ThCu2P2 (11-20) [#164], t_film = 4.0 Å | DFT-HSE06 | γ_surf: 0.96 J m-2